crystal & system & theory & remark & result \\
\hline
bare tetragonal SrTiO3(001), TiO2-ended & ordered monolayer of the thiol C6H6S (R-SH → RS* + H*, R = phenyl, H* on a surface anion), Γ = 2.2 molecules nm⁻², 2/cell & r2SCAN+rVV10 on rev-vdW-DF2 geometries & this kind of calculation missed its lab check; such changes were mostly too negative & vacuum level shift ΔE$_{vac}$ on coating, excluding band bending 0.51 eV \\
layered hexagonal GaN co-doped with 16.7 cat% Zn and 16.7 cat% Zr, held flat & film constrained in plane to the (0001) net of the wurtzite phase, equibiaxial strain -2%, alloy modeled by one Ga$_{32}$Zn$_8$Zr$_8$N$_{48}$ SQS & PBEsol & not checked against measurements & total energy relative to the wurtzite-structure film 433.8 meV per formula unit \\